Calculated properties

* bare p(2×2) buckled-dimer (100) surface of silicon modified by adding 1.7 HBr per square nanometer, recoil ejection of SiBr from the surface, T = 0 K, supercell area 1.18 nm², outward normal recoil of the whole SiBr species, with its Si atom 2.08 Å deeper than the topmost atom and 3 Si–Si bonds to the surface: DFT-r2SCAN (remark: Bader's method divides the host's own bonds unreliably) Bader charge on the kicked Si atom before the kick 0.51 e, average net atomic charge (Bader) per Si atom bonded to it before the recoil is applied 0.25 e